First-principles data

CaLaAg<sub>3</sub> in Cmcm by r²SCAN -> D(E<sub>F</sub>) 0.66 per eV per atom
LaRuCu in Imma by r²SCAN -> D(E<sub>F</sub>) 0.70 per eV per atom
Y<sub>10</sub>In<sub>3</sub>As<sub>3</sub> in P-62m by r²SCAN -> D(E<sub>F</sub>) 0.35 per eV per atom
CsCl-type SmCd by r²SCAN -> D(E<sub>F</sub>) 0.95 per eV per atom
MgAu<sub>2</sub>ZnGa in P3m1 by r²SCAN -> D(E<sub>F</sub>) 0.22 per eV per atom
Sc2CoAu in P4/mmm by r²SCAN -> D(E<sub>F</sub>) 0.43 per eV per atom
Pt<sub>2</sub>Zn in I4/mmm by r²SCAN -> D(E<sub>F</sub>) 0.37 per eV per atom
SrAu7In2Si2 in C2/m by r²SCAN -> D(E<sub>F</sub>) 0.36 per eV per atom
Ba<sub>2</sub>RhPd in P2<sub>1</sub>/m by r²SCAN -> D(E<sub>F</sub>) 0.62 per eV per atom
SrMgPdZn in R3m by r²SCAN -> D(E<sub>F</sub>) 0.51 per eV per atom
Hg<sub>2</sub>ZnO<sub>3</sub> in Cmc2<sub>1</sub> by r²SCAN -> D(E<sub>F</sub>) 0.022 per eV per atom
AgAu<sub>4</sub>Sn in C2/m by r²SCAN -> D(E<sub>F</sub>) 0.30 per eV per atom
Ti<sub>2</sub>NbMo<sub>3</sub> in Cmmm by r²SCAN -> D(E<sub>F</sub>) 1.38 per eV per atom
TiNbSnC in P6<sub>3</sub>mc by r²SCAN -> D(E<sub>F</sub>) 0.60 per eV per atom
Y5Co2Au2 in P-1 by r²SCAN -> D(E<sub>F</sub>) 0.80 per eV per atom
EuZnGe in P6<sub>3</sub>/mmc by r²SCAN -> D(E<sub>F</sub>) 0.52 per eV per atom
Sc<sub>8</sub>GeSe<sub>4</sub>S<sub>3</sub> in R-3m by r²SCAN -> D(E<sub>F</sub>) 0.45 per eV per atom
Mg<sub>14</sub>CoCrO<sub>16</sub> in Pmmm by r2SCAN+U -> D(E<sub>F</sub>) 0.050 per eV per atom
K<sub>3</sub>Au<sub>5</sub>Tl in Imma by r²SCAN -> D(E<sub>F</sub>) 0.27 per eV per atom
La<sub>2</sub>NiPdZn<sub>4</sub> in Amm2 by r²SCAN -> D(E<sub>F</sub>) 0.44 per eV per atom
Sc<sub>2</sub>RhPt<sub>3</sub>Si<sub>4</sub> in P-4m2 by r²SCAN -> D(E<sub>F</sub>) 0.39 per eV per atom
YAu<sub>2</sub>Si in Cmcm by r²SCAN -> D(E<sub>F</sub>) 0.36 per eV per atom
Hf2ZrMo in P4/mmm by r²SCAN -> D(E<sub>F</sub>) 1.49 per eV per atom
Mg<sub>2</sub>Rh<sub>5</sub>ZnAs<sub>2</sub> in P4/mbm by r²SCAN -> D(E<sub>F</sub>) 0.27 per eV per atom
Pd<sub>3</sub>PtSn in Pnma by r²SCAN -> D(E<sub>F</sub>) 0.38 per eV per atom
Y<sub>7</sub>RhS<sub>5</sub> in Cmcm by r²SCAN -> D(E<sub>F</sub>) 0.44 per eV per atom
Cr<sub>5</sub>Ta<sub>3</sub>N<sub>4</sub> in P4mm by r²SCAN -> D(E<sub>F</sub>) 0.26 per eV per atom
La<sub>2</sub>HgC<sub>2</sub> in C2/c by r²SCAN -> D(E<sub>F</sub>) 0.34 per eV per atom
Zr<sub>2</sub>Ge in I4/mmm by r²SCAN -> D(E<sub>F</sub>) 0.52 per eV per atom
Sc<sub>2</sub>MgAg in Fm-3m by r²SCAN -> D(E<sub>F</sub>) 0.82 per eV per atom
Cr<sub>6</sub>MnFe in P4/mmm by r²SCAN -> D(E<sub>F</sub>) 0.36 per eV per atom
Sc5Pt4Al in P4/mmm by r²SCAN -> D(E<sub>F</sub>) 0.55 per eV per atom